compound	space group	system	method	remark	result
the reaction CHCF2* → CCF2* + H* on Ir(111)	-	-	optB88-vdW//rev-vdW-DF2	not checked against measurements	ΔE_rxn (species adsorbed separately) -0.09 eV
single N2 molecule on freestanding graphene with a pore formed by removing one six-carbon ring and substituting N for the 6 edge atoms	-	-	rev-vdW-DF2 on r²SCAN+rVV10 geometries	r2SCAN+rVV10 missed its lab check on the few such cases measured	adsorption energy (in its physisorption well on the way in, negative if bound) -0.170 eV; adsorption energy (in its physisorption well on the way out, negative if bound) -0.085 eV
zirconium trialuminide	No. 139	off-stoichiometric, +0.2 at.% Al, Strukturbericht D0_23	PBEsol + dilute-defect thermodynamics	the same calculation in r2SCAN missed its lab check on diffusion in compounds; a lower path may exist	Ea = E_f + Em for diffusion along [001] mediated by Al antisite-vacancy pairs at 300 °C, effective value 4.91 eV; Q_eff for c-axis diffusion via divacancies at 300 °C, E_f + Em 4.94 eV; Q_eff (Al interstitial, ∥ c, 300 °C), formation plus migration 3.25 eV; Q_eff (Zr interstitial, ∥ c, 300 °C), formation plus migration 9.29 eV
SrTiO3 perovskite	-	(111) film at +1% biaxial strain, space group P1, pseudocubic axes a ≤ b ≤ c, single domain at 0 K and fixed strain	DFT (PBEsol)	the same calculation in r2SCAN+rVV10 missed its lab check; functionals disagree on how polar it is; seems to include a switch that may be irreversible; the cell is polar, so this may be a frozen ferroelectric's response; r2SCAN+rVV10 missed a lab check of how strain shifts anatase's soft mode; omits the quantum motion that keeps real SrTiO3 non-polar	induced polarization along the film normal at E = 1 MV/cm (softer bias polarity) 39.76 μC/cm²; out-of-plane energy storage density at 1 MV/cm (softer polarity) 4.99 J/cm³
Pd5Sr	No. 191	r2SCAN-relaxed structure	HSE06 hybrid DFT	-	average carrier speed at the Fermi level 5.72 ×10⁵ m/s
orthorhombic antipolar ZrO2 (space group No. 61, Pbca) containing gallium on 12.5% and tantalum on 12.5% of its cation sites	-	zero pressure, one Zr24Ga4Ta4O64 SQS	DFT (PBEsol)	not checked against measurements	total energy difference with respect to the polar Pca2_1 polymorph 16.7 meV per formula unit
a-InGaZnO4	-	O atom (bonded to 2 In and 1 Zn; 3.67 Å from the defect) at an O vacancy holding one H (charge -1; as H on metal; the missing O was bonded to 1 In, 1 Ga and 1 Zn; nearest metals Ga at 1.4 Å, In at 1.7 Å, Zn at 2.2 Å, Zn at 3.3 Å and In at 3.5 Å)	r2SCAN meta-GGA	not checked against measurements; a learned potential made the glass; metals trap two of the electrons, and in HSE06 such forms are almost never as stable as charge +1; without the cell's charged background, about 0.2 eV higher per unit of positive charge; with the core hole its sign may differ	O 1s binding energy shift in the initial-state approximation, relative to the O mean in the pristine film -0.45 eV; change in the atom's initial-state O 1s binding energy on introducing the defect 0.08 eV
gaseous MoCl3(NH2)	-	name: amidotrichloromolybdenum	binary-encounter-Bethe (BEB) theory on Hartree-Fock orbitals with an ωB97M-V threshold	not checked against measurements; Hartree-Fock's electronic state may differ from DFT's	total electron impact ionisation cross-section at 70 eV 15.5 Å²; total electron impact ionisation cross-section at 100 eV 15.1 Å²; total electron impact ionisation cross-section at 200 eV 12.0 Å²; total electron impact ionisation cross-section at 500 eV 7.02 Å²; total electron impact ionisation cross-section at 1000 eV 4.25 Å²
CH3CH2CH2CH2(a) → CH3CH2CH2CH(a) + H(a) on the Si-terminated (111) face of TiSi2, Strukturbericht C54	-	-	harmonic transition-state theory on r²SCAN+rVV10//rev-vdW-DF2	the same calculation in rev-vdW-DF2 missed its lab check on barriers	log10(kf/s⁻¹) at 200 °C 4.5; log10(kf/s⁻¹) at 300 °C 6.0; log10(kf/s⁻¹) at 400 °C 7.1; log10 of the site-normalized backward rate constant in s⁻¹ at unit coverages, 300 °C 9.1
a-GaZnO (Ga:Zn = 5:1)	-	O atom (bonded to 3 Ga at 1.85 to 1.90 Å), non-defective cell, melt-quench realization 2	LAK on r²SCAN geometries	such values missed their lab check; a learned potential made the glass	¹⁷O quadrupole coupling C_Q (eQV_zz/h) 3.68 MHz
titanium aluminide	No. 123	F at a vacancy trap on the Al sublattice, F coordinated by 4 Ti, vacancy formation energy included, F from HF releasing H2, removed Al referenced to elemental Al	PBEsol on rescaled r²SCAN geometries	not checked against measurements; run without spin, though r2SCAN would give the crystal moments	E_sol (no ZPE) 1.81 eV; solution energy including r2SCAN zero-point energy 1.75 eV
gaseous TaF4(NH2)	-	name: amidotetrafluorotantalum	binary-encounter-Bethe (BEB) theory on Hartree-Fock orbitals with an ωB97M-V threshold	not checked against measurements; Hartree-Fock's electronic state may differ from DFT's	total electron impact ionisation cross-section at 100 eV 9.10 Å²; total electron impact ionisation cross-section at 200 eV 8.37 Å²; total electron impact ionisation cross-section at 500 eV 5.53 Å²; total electron impact ionisation cross-section at 1000 eV 3.52 Å²
gas-phase ligand exchange Ru(C2H5)Cp(CO)2 + AlCl3 → Ru(C2H5)Cl(CO)2 + AlCpCl2	-	-	r²SCAN-D4//ωB97X-D3(BJ)	not checked against measurements	enthalpy change of the reaction at 298 K 140.3 kJ mol⁻¹
Σ3 (44-5)/(-2-27)[1-10] asymmetric tilt GB in IrAl with the CsCl structure	-	-	r²SCAN + Landauer transport	this method missed its lab check on pure metals' clean boundaries; may not be converged	specific resistance 10.4 fΩ m²; average electron reflection coefficient, incident from the (44-5) grain 76.1 %; average electron reflection coefficient, incident from the (-2-27) grain 76.5 %; conductance per area from the Landauer formula 0.07367 ×10¹⁵ S/m²
hydroxylated monoclinic ZrO2(-111), with 4.5 bridging OH per nm²	-	reaction O-H* + MoO2Cl2 → O-MoO2Cl* + HCl at a full inhibitor layer of trimethoxy(propyl)silane (bound by Si(nPr)(OMe)3 + H* → SiC5H13O2* + CH4O; 2.3 per nm²), 1.33 nm² cell	ωB97M-V//r²SCAN+rVV10	not checked against measurements; other bonds change too	reaction energy with the products still adsorbed, referenced to the separated reactants 0.44 eV; E(separated products) − E(separated reactants) -0.36 eV
amorphous In-Ga-Zn-O (In:Ga:Zn = 1:1:4)	-	Zn atom (with a share of the trapped electrons; neighbours O at 1.95, 2.00 and 2.06 Å; nearest metal In at 2.68 Å; 2.48 Å from the defect) at interstitial H (charge -1; as a hydroxyl; nearest metals Ga at 2.4 Å, Zn at 2.5 Å, Zn at 2.6 Å, Ga at 2.8 Å and Ga at 3.0 Å)	r²SCAN ΔSCF	not checked against measurements; a learned potential made the glass; it may ionize in a larger cell; metals trap two of the electrons, and in HSE06 such forms are almost never as stable as charge +1; without the cell's charged background, about 0.2 eV higher per unit of positive charge	XPS chemical shift ΔEb of the Zn 2p level relative to its mean in the defect-free film 0.27 eV
ligand substitution in water (C2O4²⁻ + [Ru(H2O)6]³⁺ ⇌ [Ru(C2O4)(H2O)4]⁺ + 2 H2O)	-	ligand, in any protonation state: oxalate	ωB97M-V/SMD//B3LYP-D4 with no outer waters	this method missed its lab check; the method's mean absolute error on like measurements is 8.1 log units	log10 of the complex formation constant at 25 °C 26.6; standard Gibbs free energy of reaction at 25 °C -151.6 kJ mol⁻¹
[Zr(C2H3O2)(OH)(H2O)6]²⁺(aq)	-	dodecahedral, singlet, ligand bound by 1 carboxyl O; ligand, in any protonation state: acetate	ωB97M-V/SMD//B3LYP-D4 with 12 explicit outer waters	-	net intrinsic atomic orbital charge of the outer-sphere water molecules 0.58 e
amorphous In-Ga-Zn-O (In:Ga:Zn = 10:1:1)	-	O atom (bonded to 4 In; 3.01 Å from the defect) at interstitial H (charge -1; as H on metal; nearest metals In at 1.9 Å, In at 2.2 Å, In at 2.6 Å, In at 3.2 Å and In at 3.3 Å)	LAK on r²SCAN geometries	such values missed their lab check; a learned potential made the glass; usually not the lowest form at this charge; the sign means little, as η is near 1	¹⁷O quadrupole coupling C_Q (eQV_zz/h) 2.18 MHz
otherwise hydrogen-terminated Si(001) 2x1 surface	-	reaction NH3(g) → NH2* + H* (dissociative adsorption; NH2 goes to the Si atom and H to the Ge atom) at the two atoms of one dimer (bare Si and bare Ge), 2.36 nm² simulation cell	r²SCAN+rVV10	-	zero-point energy correction to the activation energy from the adsorbed state -0.21 eV; zero-point energy correction to the transition-state energy relative to the separated reactants -0.07 eV; zero-point energy correction to the adsorption energy before reaction 0.15 eV; change in the product's energy relative to the separated reactants on including ZPE -0.02 eV
the first transition state in the aqueous cleavage of the Si-O bond of Si(OH)3-OSi(OH)F2 (a cluster model of SiO2) by HF2⁻	-	3 further explicit waters, etchant at 1 mol/L, associative path; at this point: Si-F forms	ωB97M-V/SMD//B3LYP-D4	-	Wiberg bond index of the Si–O bond to the leaving group 0.60; IAO net charge q(Si) of the central atom 1.91 e; IAO-derived partial atomic charge on the O being displaced -1.03 e; Wiberg bond index (WBI) for the incipient Si–F bond 0.22
elementary step C2H5* + O* → C2H4* + OH* on Ru(0001)	-	-	harmonic transition-state theory on optB88-vdW//rev-vdW-DF2	the same calculation in rev-vdW-DF2 missed its lab check on barriers	200 °C forward rate constant per site at unit coverages, log10(k/s⁻¹) 0.5; 300 °C forward rate constant per site at unit coverages, log10(k/s⁻¹) 2.6; 400 °C forward rate constant per site at unit coverages, log10(k/s⁻¹) 4.1; log10 of the site-normalized backward rate constant in s⁻¹ at unit coverages, 300 °C 5.5
MoO2Br2* on H-precovered Mo(321), 10.8 H nm⁻²	-	periodic surface cell of 1.11 square nanometres	optB88-vdW//rev-vdW-DF2	the same calculation in rev-vdW-DF2 missed its lab check on clean surfaces; it may split as it lands; a ligand has nearly left the adsorbed molecule; an adsorbed state may be short-lived	ΔE_ads relative to the clean surface (positive = weaker adsorption) 1.56 eV
(-111)-oriented monoclinic HfO2 after surface hydroxylation (2.3 × 10¹⁴ terminal and 2.3 × 10¹⁴ bridging OH groups/cm²)	-	C atom (in C12H14Hf; bonded to 3 H and C; 2.4 Å above the adsorbate-free surface's top heavy atom) of the adsorbed product of the step O-H* + O-Hf(MeCp)2(OMe)* → (O)2Hf(MeCp)2* + MeOH (earlier: Hf(MeCp)2Me(OMe) binds at O-H and loses Me as CH4), θ = 0.76 nm⁻²	PBEsol ΔSCF on r²SCAN+rVV10 geometries	its lab check passed, but had no case like this; the product may have lower forms	C 1s core-electron binding energy (CEBE) from the adsorbate-free substrate's vacuum level on a scale anchored to one measured line 290.09 eV
a-InGaO (In:Ga = 1:1)	-	O atom (neighbours Ga at 1.94 Å (which has 3 O), Ga at 2.08 Å (5 O), In at 2.24 Å (6 O), In at 2.26 Å (6 O); 2.79 Å from the defect) at an O vacancy holding two H (charge +1; as H2; the missing O was bonded to 1 In and 2 Ga; nearest metals Ga at 1.8 Å, In at 2.1 Å, Ga at 3.0 Å, Ga at 3.0 Å and Ga at 3.2 Å)	HSE06 on r²SCAN geometries	not checked against measurements; a learned potential made the glass; it may ionize in a larger cell; this form is never the stable one in HSE06	isotropic component of the ¹⁷O hyperfine tensor -45.9 MHz; oxygen-17 principal hyperfine parameter A of smallest magnitude -38.9 MHz; intermediate-magnitude principal value of the ¹⁷O hyperfine tensor -39.3 MHz; largest-magnitude principal value of the ¹⁷O hyperfine tensor -59.7 MHz
polar orthorhombic ZrO2 (space group Pca2_1) with 3.12% of the cations replaced by Ca and 3.12% by Mo	-	zero pressure, one Zr30CaMoO64 SQS	r²SCAN+rVV10	not checked against measurements	mean optical dielectric constant 5.14
aqueous cleavage of the Si-N bond of Si(NHSiH3)3-NH2 (a cluster model of silicon nitride) by water (helped by NH4⁺)	-	with 3 extra explicit water molecules and 1 M etchant, via an associative route	LC-ωPBE-D3(BJ)/SMD//B3LYP-D4	this method missed its lab check	free energy of the pre-reaction complex with respect to the isolated reactants at 25 °C 18.6 kJ mol⁻¹; ΔG(INT) vs. separated reactants (adduct, 25 °C) 6.5 kJ mol⁻¹; ΔG of TS2 vs. separated reactants (Si–N cleavage, 25 °C) 12.0 kJ mol⁻¹; product-complex free energy at 25 °C, referenced to the free reactants -30.6 kJ mol⁻¹
free pair of neutral iron and indium atoms	-	unrestricted formalism, lowest electronic state obtained	scalar-relativistic MP2	unlike r2SCAN's	number of unpaired electrons (nα − nβ) at r = 0.9 Å 5
gas-phase dissociation LaH(OMe)2 → La(OMe)2 + H	-	-	ωB97M-V//ωB97X-D3(BJ)	not checked against measurements	bond dissociation energy D_0 2.89 eV
hydroxylated wurtzite ZnO(10-10), with 3.0 terminal OH, 3.0 bridging OH and 3.0 H2O per nm²	-	reaction O-H* + TiCl4 → O-TiCl3* + HCl (first ligand exchange), 1.34 nm² simulation cell	ωB97M-V//r²SCAN+rVV10	not checked against measurements; other bonds change too	E_ads before reaction (negative = bound) -1.74 eV; E(separated products) − E(separated reactants) -1.20 eV; reaction energy ΔE, separated reactants → adsorbed products (before desorption) -1.56 eV; desorption energy of the gaseous product 0.36 eV
amorphous In-Ga-Zn oxide (In:Ga:Zn = 5:1:3)	-	O atom (bonded to 3 In and 1 Zn; 2.65 Å from the defect) at an O vacancy holding two H (charge 0; as two H on metals; the missing O was bonded to 3 In and 1 Ga; nearest metals Ga at 1.9 Å, In at 2.3 Å, In at 2.3 Å, In at 2.4 Å and In at 3.5 Å)	HSE06 on r²SCAN geometries	such values missed their lab check; a learned potential made the glass; the sign means little, as η is near 1	¹⁷O quadrupole coupling C_Q (eQV_zz/h) -2.49 MHz
TiN(111) with a mixed O/OH termination (O:OH = 2:1) filling all sites of the next N layer	-	F atom (in F4S, which has no bond to the surface; bonded to S; one of 2 alike) of reacted SF6 (split into F4S (with no bond to the surface) and 2 × F (on Ti)), θ = 1.08 nm⁻²	r²SCAN ΔSCF on r²SCAN+rVV10 geometries	its lab check passed, but had no case like this; an idealized termination; other products may be lower; a charge-transfer final state, so the main line may lie higher	F 1s BE (vs. EF, one-point calibration to experiment) 687.50 eV